Computed values

Compound; Symmetry; Method; Enthalpy of formation [eV/atom]
Pb₂BiVO₆; Amm2, #38; PBEsol; -1.64